Computed values

We ran r²SCAN+rVV10//rev-vdW-DF2 on Ru(acac)3 adsorbed on Al-terminated RuAl(100) precovered with 11.2 H per nm² (1.61 nm² cell, acac: acetylacetonate) (remark: the same calculation in rev-vdW-DF2 missed its lab check on clean surfaces) and found that its adsorption energy, with more negative values meaning stronger binding is -5.01 eV and its adsorption energy difference from the bare surface (positive if weaker) is -1.59 eV.

When an In atom (bonded to 6 O; 3.79 Å from the defect) at interstitial H (charge +1; as a hydroxyl; nearest metals In at 2.4 Å, In at 2.4 Å, In at 2.8 Å, In at 2.9 Å and In at 2.9 Å) in a-InGaO (In:Ga = 3:1) is calculated with LAK on r²SCAN geometries (remark: such values missed their lab check, which had only other elements; a learned potential made the glass), the ¹¹⁵In quadrupolar coupling constant C_Q is -337 MHz.

We ran HSE on substitutional nitrogen (N_O) with additional hydrogen near the a-Al2O3/a-InGaZn4O7 heterointerface (at a depth of 0.3 Å in amorphous Al2O3 from interface 1) (remark: one site in one model) and found that its M_tot (spin) for charge state +5 is 1 Bohr magnetons and its largest atomic Hirshfeld spin population, on N, charge state +5 is 0.54 Bohr magnetons.

We ran HSE06 on r²SCAN geometries on bulk AlP (F-43m) in which 3.12% of the aluminum sites are occupied by tin (impurity density 7.6×10²⁰ cm⁻³) (neutral dopants arranged periodically, fixed undoped r2SCAN cell, without spin-orbit interaction) (remark: not checked against measurements) and found that its Fermi energy referenced to the CBM (RBA, dopant-free host, same electron density) is 0.363 eV and its rigid-band density of states at the Fermi level of the undoped host at the same electron concentration is 3.6e+21 per eV per cm³.

We ran r²SCAN on the recoil ejection of MoO2 from the surface of monolayer MoS2 containing O_S substitutional defects at 2.9 nm⁻² (MoO2 incl. shared ligands, outward surface-normal kick, 4 Mo-S, 4 O-Mo surface bonds, Mo 1.66 Å below the top atom, 1.40 nm² cell, 0 K) and found that its average QTAIM charge of the S atoms directly bonded to it before the impulse is -0.55 e.

We ran r²SCAN on HSE06 geometries on N_O-Na_Mg in rock-salt magnesium oxide (charge 0, spin 1, about C2v symmetry, nucleus: Na with 5 O at 2.15 to 2.22 Å and 1 N at 2.24 Å, part of the defect, 2.24 Å from the atom with the most spin) (remark: the isotropic part lacks core polarization) and found that its isotropic ²³Na HFCC is 0.14 MHz and its ²³Na dipolar hyperfine coupling T (A∥ = a_iso + 2T) is 4.51 MHz.

When C_O-V_O in quartz (silica) (No. 154) (overall spin moment 1 μB when the defect charge is +1, 2 μB when it is 0) is calculated with HSE (remark: the spin is unsure; a lower electronic state was found; the carrier changes its orbital on the way; from an extrapolated curve; such barriers missed their lab check, and real ones can be far lower), the classical electron-capture energy barrier from the crossing of the configuration-coordinate curves, initial charge +1 is 0.09 eV and the classical barrier to hole trapping by the defect in charge state 0, from configuration-coordinate curves is 0.40 eV.

When one Ca atom on free-standing monolayer h-BN with a six-atom hole (one ring) (where it lands) is calculated with r²SCAN+rVV10 (remark: this method missed its lab check), the perpendicular distance from the mid-plane of the sheet is 0.00 angstrom.

When a surface Hf atom (bonded to 6 O, and to F of the adsorbate; 1.6 Å below the adsorbate-free surface's top heavy atom) beside reacted NF3 (split into F2N (on N) and F (on Hf)) on amino-functionalized (001) facet of monoclinic-phase HfO2, carrying 3.8 NH2 bridges and 3.8 OH bridges per nm² (coverage 0.95 × 10¹⁴ cm⁻²) is calculated with PBEsol ΔSCF on r²SCAN+rVV10 geometries (remark: its lab check passed, but had no case like this; the surface is metastable, as it has a lower form; its calibration, in a metal, may not carry over; other products may be lower; less sure for a transition metal in a compound), the binding energy Eb of the hafnium 4f7/2 level with respect to the vacuum level of the surface without adsorbates (calibrated to one measured line) is 20.62 eV.

When the point defect Na_i in 2H-molybdenum ditelluride (using elemental reference phases for the atomic chemical potentials) is calculated with HSE (remark: a lower state may be missing; not checked against measurements), the formation energy for EF in the middle of the band gap is 0.08 eV, the lowest-formation-energy charge state at midgap is 1 e, the formation energy E_f of the defect with charge +1 for a Fermi level at the top of the valence band is -0.52 eV and the formation energy E_f of the defect with charge 0 for a Fermi level at the top of the valence band is 0.58 eV.

We ran TASK on r²SCAN geometries on bulk GaSb (F-43m) in which 1.56% of the gallium sites are occupied by germanium (impurity density 2.7×10²⁰ cm⁻³) (periodic dopant array, charge state q = 0, cell fixed to the undoped r2SCAN+rVV10 lattice, no SOC) (remark: not checked against measurements) and found that its VBM energy of the doped crystal relative to the pristine VBM, after alignment at the host cores is -0.022 eV, its retained spectral weight at the valence band maximum (VBM) is 100 % and its Ge contribution to the valence band maximum is 0.2 %.

When substitutional F on the O site in amorphous Ga-Zn-O (Ga:Zn = 1:1) (site: O, original coordination: 3 Ga (1.85, 1.86, 1.87 Å), Fermi level: CBM, reference states: ½F2 and ½O2) is calculated with r²SCAN (remark: a learned potential made the glass; not checked against measurements; one site in one model), the energy of formation for charge state +1 is -0.16 eV.

When Mg on Ge's site in α-quartz GeO2 (P3121) (charge +2, spin 2, about C1 symmetry, nucleus: O with 2 Ge at 1.75 to 1.76 Å, 5.56 Å from the atom with the most spin) is calculated with DD-PBE0 on HSE06 geometries (remark: a lower, rearranged state exists; the ground state is unsure), the isotropic ¹⁷O hyperfine constant A_iso is -3.71 MHz, the A_dip(¹⁷O) (A∥ = A_iso + 2A_dip) is -1.05 MHz, the ¹⁷O nuclear quadrupole coupling e²Qq/h is -7.26 MHz and the Voronoi spin population of the atom is 0.021 electrons.

When N on O's site next to a vacancy of O in ZrSiO4 (I41/amd) (charge +2, spin 1/2, about Cs symmetry, nucleus: Zr with 6 O at 2.01 to 2.22 Å and 1 N at 2.28 Å, 2.28 Å from the atom with the most spin) is calculated with PBEsol on HSE06 geometries (remark: the isotropic part is numerically unsure by about 3 MHz; the isotropic part lacks core polarization), the isotropic hyperfine parameter a for zirconium-91 is 8.76 MHz.

When F_O-N_O in hafnon (hafnium silicate) (charge-state-specific ground-state geometry) is calculated with DD-r²SCAN (remark: not checked against measurements), the V_rel (q = 0) is 2.9 Å3, the biaxial strain coefficient of the formation energy, (001) plane, tensile strain positive, charge state q = 0 is -49 meV/%, the lowest slope of formation energy vs. tensile strain among defect orientations, uniaxial stress along [100], charge 0 is -51 meV/% and the strain sensitivity of the defect formation energy under [100] uniaxial tensile stress, signed maximum over orientations (q = 0) is 4 meV/%.

We ran ωB97M-V/SMD//B3LYP-D4 on the aqueous cleavage of the Si-N bond of SiF3-N(SiH3)2 (a cluster model of silicon nitride) by H3PO4 (2 further explicit waters, etchant at 1 mol/L, associative path) (remark: this method missed its lab check; in ωB97M-V/SMD it lies below a neighboring minimum, so is no barrier from that side) and found that its ΔG‡(TS2, H transfer) measured from the separated reactants at 25 °C is 20.6 kJ/mol.

When the breaking of the In-P bond in a cluster model of InP, In(OH)2(H2O)-PH2, on reaction with OH⁻ in the aqueous phase (hydrolysis reaction, 6 additional explicit waters, etchant concentration 1 mol/L) is calculated with PBE0-D3(BJ)/SMD//B3LYP-D4 (remark: this method missed its lab check; the change with temperature is unreliable; the metal has fewer neighbors than in many solids, so may react far more easily than its film; the metal may hold too few waters; ωB97M-V's barriers on metals are below measured ones), the log10 k (Eyring, per bond, k in s⁻¹, 80 °C, 1 M etchant) is -2.9.

We ran LAK on r²SCAN geometries on an O atom (neighbours Zn at 1.89 Å (which has 2 O), Zn at 2.00 Å (4 O), Zn at 2.02 Å (4 O), Zn at 2.04 Å (4 O); 3.28 Å from the defect) at an O vacancy holding one H (charge 0; as H on metal; the missing O was bonded to 4 Zn; nearest metals Zn at 1.9 Å, Zn at 2.0 Å, Zn at 2.1 Å, Zn at 2.4 Å and Zn at 3.6 Å) in amorphous Ga-Zn oxide (Ga:Zn = 1:5) (remark: a learned potential made the glass; this form is never the stable one in HSE06) and found that its s-channel spin population in the atom's projector augmented-wave sphere is 0.005 electrons and its np↑ − np↓ within the atomic PAW sphere is 0.050 electrons.

When the reaction Rh(hfac)(CO)2* + O* → Rh(CF3C(O)CC(CF3)O)(CO)2* + OH* on Rh(111) precovered with 7.6 O per nm² (1.57 nm² cell, hfac: hexafluoroacetylacetonate) is calculated with harmonic transition-state theory on rev-vdW-DF2 (remark: this method missed its lab check on clean surfaces' barriers; the layer rearranges into a higher form than its reference, and a lower one may exist; the layer has a lower arrangement that the search missed; the barrier may be too high, as the path starts above the reactants' lowest state; the search may have missed a lower arrangement of the layer; may be too fast, as any rise to the separated fragments isn't counted), the log10 of the forward rate constant in s⁻¹ at 200 °C, per site at unit coverages is -13.3, the log10 of the forward rate constant in s⁻¹ at 300 °C, per site at unit coverages is -8.8 and the log10 of the forward rate constant in s⁻¹ at 400 °C, per site at unit coverages is -5.6.

We ran RPBE//r²SCAN+rVV10 on the reaction GeH4(g) + NH2* → NH(GeH3)* + H2(g) (exchange with a surface group; the two bonds swap partners) at a surface In atom on otherwise clean InN(10-10) (a neighbouring N bears H, 1.61 nm² cell) (remark: not checked against measurements; the surface rearranged as it relaxed) and found that its ΔE_ads before reaction (negative if bound) is 0.08 eV, its energy of the separated products relative to the separated reactants is 0.52 eV, its reaction energy to the adsorbed product state, referenced to the separated reactants, before desorption is 0.57 eV and its desorption energy of the gas-phase product is -0.05 eV.

We ran RPBE on r²SCAN geometries on the point defect Rh_W in tungsten carbide (No. 187) (remark: not checked against measurements) and found that its solution energy of Rh relative to bulk Rh and bulk W is 2.11 eV.

We ran HSE on interstitial O near the a-HfO2/a-In3GaZn2O8 interface (4.3 Å from interface 2 in the amorphous In3GaZn2O8 layer, with 2 In and 2 Zn nearest neighbors at charge +2 versus 3 In and 1 Zn at charge -2) (remark: one site in one model; this method missed its lab check) and found that its 17O isotropic hyperfine interaction at the main spin-bearing atom, charge state -1 is -35.3 MHz.

We ran r²SCAN on r²SCAN+rVV10 geometries on a surface N atom (bonded to 2 H and Al, and to B of the adsorbate; donating 2 H bonds to N; 0.1 Å above the adsorbate-free surface's top heavy atom) beside intact adsorbed BCl3 on (NH2 + H)/AlN(10-10) (one Al-NH2 bond per top Al, one N-H bond per top N) (coverage 1.08 × 10¹⁴ cm⁻²) and found that its ground-state partial charge on N from Bader analysis is -1.72 e and its Bader charge on core-ionised N, counting the hole's positive charge is -1.53 e.

When the band of the symmetric N-H stretch of weakly hydrogen-bonded NH2 bonded to Si (2 modes per cell) at the reacting site after the step N-H* + SiPh(OMe)3 → N-SiPh(OMe)2* + MeOH on (0001) face of beta-Si3N4 carrying 6.0 NH2 sites and 6.0 NH sites per nm² (A_cell = 1.5 nm²) is calculated with r²SCAN+rVV10 (remark: such values missed their lab check in r2SCAN+rVV10; the product may have lower forms), the intensity-weighted harmonic frequency ΣI_iω_i/ΣI_i is 3475 1/cm and the ν̃_harm with H replaced by ²H is 2512 1/cm.